Lu2Ir2O7 in Fd-3m, N substituting for O (next to 4 Lu), 1 in 28 by DFT (PBEsol) -> substitutional energy 4.65 eV
L12 Ir₃Nb, W substitutional on Nb (W(Nb)), 1 in every 8 substituted by vdW-DF-cx (remark: doubtful: it includes the strain energy of another functional's geometry) -> substitutional energy 1.22 eV
NiAs-type AlAs in No. 194, Be substitutional on Al (Be(Al)), 1 in every 18 substituted by DFT (PBEsol) -> substitutional energy 1.10 eV
TaRu3Al2 in P4/mmm, Hf substituting for Ta, 1 in 4 by optB88-vdW (remark: doubtful: it includes the strain energy of another functional's geometry) -> substitutional energy -0.41 eV
GaRhSe₃, Sn substitutional on Ga (Sn(Ga)) in a sheet, 1 in every 4 substituted by DFT (r2SCAN) -> substitutional energy 1.02 eV
HfNiSi2 in P4/nmm, Zn substituting for Ni, 1 in 8 by DFT (r2SCAN) -> substitutional energy 0.96 eV
AlGa₄Au₃Ca₂ in No. 21, Ge substitutional on Ga (Ge(Ga)) (site 2 of 3), 1 in every 12 substituted by DFT (PBEsol) -> substitutional energy 0.27 eV
LaB₂C in No. 166, Y substitutional on La (Y(La)) (3-fold site), 1 in every 6 substituted by r2SCAN+D3(BJ)-ATM+SOC (remark: doubtful: it includes the strain energy of another functional's geometry) -> substitutional energy -0.33 eV
ZnCuAgSiTe₄ in No. 82, Ge substitutional on Si (Ge(Si)), 1 in every 4 substituted by DFT (r2SCAN) -> substitutional energy 0.03 eV
Cu₃AsS₄ in No. 121, Bi substitutional on S (Bi(S)), 1 in every 16 substituted by r2SCAN+SOC (remark: doubtful: it includes the strain energy of another functional's geometry) -> substitutional energy 1.58 eV
AgZn2AlO4 in I-42m, Ge substituting for Al, 1 in 4 by SevenNet-0 (machine-learned potential) -> substitutional energy 3.38 eV
Ca3Mg7Zn4 in C2/m, In substituting for Mg (3-fold site), 1 in 21 by PBEsol+D3(BJ) (remark: doubtful: it includes the strain energy of another functional's geometry) -> substitutional energy -0.58 eV
V₂Nb₃N₅ in No. 187, O substitutional on N (O(N)) (next to 3 Nb and 3 V), 1 in every 20 substituted by DFT (r2SCAN) -> substitutional energy -1.53 eV
ordered In₀.₅Ga₀.₅Sb in No. 21, Cd substitutional on In (Cd(In)), 1 in every 8 substituted by PET-OMat-S (machine-learned potential) -> substitutional energy 0.09 eV
Mg2YPd5 in I4/mmm, Pb substituting for Mg, 1 in 8 by r2SCAN+rVV10 (remark: doubtful: it includes the strain energy of another functional's geometry) -> substitutional energy 0.86 eV
NiRh₃Ca₂ in No. 166, Pt substitutional on Ni (Pt(Ni)), 1 in every 4 substituted by MACE-MPA-0 (machine-learned potential) -> substitutional energy -1.14 eV
Al₃Ru₅Ta₂ in No. 2, Hg substitutional on Al (Hg(Al)) (site 1 of 2), 1 in every 9 substituted by r2SCAN+D3(BJ) -> substitutional energy 3.43 eV
Ga₄Pt₆Sr in No. 187, Hg substitutional on Ga (Hg(Ga)) (9-fold site), 1 in every 12 substituted by r2SCAN+SOC -> substitutional energy 2.49 eV
ordered Ga₀.₂₅Al₀.₇₅Sb in No. 156, Si substitutional on Ga (Si(Ga)), 1 in every 4 substituted by DFT (PBEsol) -> substitutional energy 1.20 eV
Cd3Hg2Se5 in Cm, P substituting for Se (site 3 of 5), 1 in 15 by DFT (PBEsol) -> substitutional energy 1.73 eV
Ir₄YB₄ in No. 86, S substitutional on B (S(B)), 1 in every 16 substituted by DFT (r2SCAN) -> substitutional energy 1.17 eV
InSiS₃ in No. 162, Al substitutional on Si (Al(Si)), 1 in every 6 substituted by r2SCAN+D3(BJ) -> substitutional energy 0.29 eV
Pd₃IrSc₂Si₄ in No. 21, In substitutional on Pd (In(Pd)) (4-fold site), 1 in every 9 substituted by rev-vdW-DF2 (remark: doubtful: it includes the strain energy of another functional's geometry) -> substitutional energy 2.51 eV
ordered Hf₀.₅Zr₀.₅S₁.₂₅Te₀.₇₅, P substitutional on S (P(S)) (site 3 of 5) in a sheet, 1 in every 15 substituted by DFT (PBEsol) (remark: doubtful) -> substitutional energy 2.10 eV